{"formula": "CuAgZnSiSTe3", "sg": "P1", "xc": "HSE06", "frequency of the lowest Γ-point optical mode (negative values denote imaginary frequencies) [cm-1]": 47.47}
{"formula": "Cd6SeTe5", "sg": "Pmm2", "xc": "PBEsol", "frequency of the lowest Γ-point optical mode (negative values denote imaginary frequencies) [cm-1]": 25.73, "mean κ_lat (T = 300 K) [W/m·K]": 4.252, "mean κ_lat of the monoisotopic crystal at T = 300 K [W/m·K]": 4.302}
{"formula": "Sn6S5Se", "sg": "C2/m", "xc": "PBEsol", "frequency of the lowest Γ-point optical mode (negative values denote imaginary frequencies) [cm-1]": 15.10}
{"formula": "Mg4S2SeTe", "sg": "Amm2", "xc": "PBEsol+D3(BJ)", "frequency of the lowest Γ-point optical mode (negative values denote imaginary frequencies) [cm-1]": 38.44}
{"formula": "Sn2PtSSe5", "sg": "P3m1", "case": "at 4 GPa", "xc": "rVV10", "frequency of the lowest Γ-point optical mode (negative values denote imaginary frequencies) [cm-1]": 32.44}
{"formula": "InAl3P2As2", "sg": "Amm2", "case": "+1.2% uniaxial strain along [100]", "xc": "r2SCAN", "frequency of the lowest Γ-point optical mode (negative values denote imaginary frequencies) [cm-1]": 59.68, "mean κ_lat (T = 300 K) [W/m·K]": 28.66, "mean κ_lat of the monoisotopic crystal at T = 300 K [W/m·K]": 28.72}
{"formula": "CsAuCdSe2", "sg": "Cmme", "case": "+1.5% biaxial strain in the (001) plane", "xc": "PBEsol", "frequency of the lowest Γ-point optical mode (negative values denote imaginary frequencies) [cm-1]": 25.50, "mean high-frequency relative permittivity": 5.883, "n_avg (long-wavelength limit, mean over directions)": 2.425}
{"formula": "CuBiOTe", "sg": "P4/nmm", "case": "+0.75% uniaxial strain along [100]", "xc": "PET-MAD-S 1.6 (machine-learned potential)", "frequency of the lowest Γ-point optical mode (negative values denote imaginary frequencies) [cm-1]": 36.88}
{"formula": "TiZr2V", "sg": "F-43m", "xc": "PBEsol", "frequency of the lowest Γ-point optical mode (negative values denote imaginary frequencies) [cm-1]": 45.54}
{"formula": "Ti4ZnInN2", "sg": "P-6m2", "xc": "r2SCAN", "frequency of the lowest Γ-point optical mode (negative values denote imaginary frequencies) [cm-1]": 78.58}
{"formula": "RhSn2", "sg": "Fm-3m", "xc": "HSE06", "frequency of the lowest Γ-point optical mode (negative values denote imaginary frequencies) [cm-1]": 143.6}
{"formula": "RhAl4", "sg": "R-3m", "xc": "SevenNet-l3i5 (machine-learned potential)", "frequency of the lowest Γ-point optical mode (negative values denote imaginary frequencies) [cm-1]": 40.60}
{"formula": "Ga3AlN2Sb2", "sg": "R3m", "xc": "r2SCAN", "frequency of the lowest Γ-point optical mode (negative values denote imaginary frequencies) [cm-1]": 37.87}
{"formula": "Ga3PAs2", "sg": "I-4m2", "xc": "PBEsol", "frequency of the lowest Γ-point optical mode (negative values denote imaginary frequencies) [cm-1]": 71.95, "mean κ_lat (T = 300 K) [W/m·K]": 30.67, "phonon thermal conductivity perpendicular to the c-axis at 300 K [W/m·K]": 33.39, "mean κ_lat of the monoisotopic crystal at T = 300 K [W/m·K]": 31.25}
{"formula": "Sr2CuZnO4", "sg": "P4/mmm", "case": "+1% biaxial strain in the (001) plane", "xc": "r2SCAN", "frequency of the lowest Γ-point optical mode (negative values denote imaginary frequencies) [cm-1]": 54.48}
{"formula": "WC2", "sg": "R-3m", "case": "on the lattice of WB2", "xc": "PBEsol", "frequency of the lowest Γ-point optical mode (negative values denote imaginary frequencies) [cm-1]": -856.5}